DFT results

We ran r2SCAN meta-GGA on interstitial Au in amorphous As2Se3 (charge state q = 0, lowest-energy site per supercell, averaged over supercells) (remark: not checked against measurements; a learned potential made the glass; the guest binds to a flaw of the glass in some cells; charge or spin leaves the guest in some cells) and found that its E_sol (ref. bulk Au) is 0.51 eV and its incorporation energy relative to an isolated Au atom is -2.92 eV.
We ran r2SCAN meta-GGA on an O atom (of a hydroxyl; neighbours In at 2.16 Å (which has 6 O), In at 2.17 Å (6 O), Zn at 2.25 Å (5 O); H at 0.981 Å; 0.98 Å from the defect) at interstitial H (charge -1; as a hydroxyl; nearest metals Zn at 2.2 Å, In at 2.5 Å, In at 2.7 Å, Ga at 3.3 Å and Ga at 3.3 Å) in amorphous indium gallium zinc oxide with an atomic ratio of In:Ga:Zn = 3:1:2 (remark: not checked against measurements; a learned potential made the glass; the structure isn't a minimum in HSE06; it may ionize in a larger cell; metals trap two of the electrons, and in HSE06 such forms are almost never as stable as charge +1; includes a lasting rearrangement of the glass; without the cell's charged background, about 0.2 eV higher per unit of positive charge; with the core hole its sign may differ) and found that its O 1s binding energy shift in the initial-state approximation, relative to the O mean in the pristine film is 0.98 eV and its O 1s BE shift (initial state only, same atom, defective minus pristine) is 1.65 eV.
When LuPdAl [P-62m] (at the r2SCAN equilibrium geometry) is calculated with HSE06 hybrid DFT, the ballistic-limit conductance per cross-sectional area, current crossing the (0001) plane is 0.740 ×10¹⁵ S/m², the ballistic-limit conductance per cross-sectional area, current crossing the (10-10) plane is 0.438 ×10¹⁵ S/m², the ballistic-limit conductance per cross-sectional area, current crossing the (11-20) plane is 0.444 ×10¹⁵ S/m² and the ballistic-limit conductance per cross-sectional area, current crossing the (10-11) plane is 0.739 ×10¹⁵ S/m².
When the breaking of the Ga-P bond in a cluster model of GaP, GaCl2(H2O)-PH2, on reaction with OH⁻ in the aqueous phase (3 further explicit waters, etchant at 1 mol/L, an alternative to the lowest path found, hydrolysis) is calculated with ωB97M-V/SMD//B3LYP-D4 (remark: this method missed its lab check; the metal has fewer neighbors than in many solids, so may react far more easily than its film; the metal may hold too few waters; ωB97M-V's barriers on metals are below measured ones), the Gibbs free energy barrier at 25 °C (largest rise from the reactants or any preceding minimum) is 112.6 kJ mol⁻¹.
When one CO2 molecule in non-crystalline SiCN hydrogenated to 21 at.% H (cell formula Si46N32C26H28) (in the ring of 10 Si, 6 C and 4 N atoms forming one cell's bottleneck, centered 1.66 Å from the closest atom of the undeformed glass, with a closest contact of 2.18 Å between O and H) is calculated with r2SCAN on r2SCAN+rVV10 geometries (remark: not checked against measurements; the glass is a bond-switching model; for the intact gas, which may also react with the glass), the activation energy for permeation, from the gas phase to the top of the easiest path through the glass is 0.76 eV and the E_TS − E_min for diffusion (TS: highest point of the easiest path through the glass, min: lowest-energy site) is 0.85 eV.
We ran HSE06-D3(BJ)//r2SCAN+rVV10 on the reaction [C4H12NSi]* + Ru(PhEt)(Et-chd) → [C4H12NSi]Ru(PhEt)* + Et-chd (Ru(PhEt)(Et-chd) = (1-ethyl-1,4-cyclohexadiene)(ethylbenzene)ruthenium) at a full inhibitor layer of bis(dimethylamino)dimethylsilane (bound by SiMe2(NMe2)2 + H* → SiC4H12N* + C2H7N; 2.1 per nm²) on a-SiO2 (4.1 OH/nm²) (simulation cell cross-section 1.45 nm²) (remark: not checked against measurements; a spectator ligand has slipped on or left its metal; from a constrained structure, not a true saddle; one patch of a glass that a learned potential made; the slab has a lower form; the true top may be higher) and found that its TS energy relative to separated reactants is 2.64 eV and its activation barrier from the adsorbed state is 3.57 eV.
We ran HSE06 hybrid DFT on silicon-site iridium (Ir_Si) in beta-Si3N4 and found that its ZPL of the conduction-band-to-defect transition (initial charge state 0) is 3.02 eV, its relaxation energy for electron capture in charge state 0 is 0.73 eV, its ⟨ħω⟩ (e⁻ capture, initial q = 0) is 106 meV, its lower bound to the Huang-Rhys S factor for electron capture at a centre in charge state 0 is 6.8, its classical barrier height E_b for radiationless electron capture at defect charge 0 is 1.80 eV and its PL peak position for radiative electron capture by the 0 charge state is 2.29 eV.
We ran r2SCAN+rVV10 on a single V atom on freestanding monolayer h-BN with a single B vacancy whose 3 rim atoms are exchanged for O (where the atom settles on the sheet) (remark: this method missed its lab check) and found that its distance from the sheet's mid-plane is 1.73 Å.